First-principles data

At the PBE level, the (111) surface of δ-TiH2 (space group Fm-3m) (5.1 Å film) shows a distance between the film's outermost nuclei of 4.259 Å and a shortest distance between two atoms of 1.921 Å.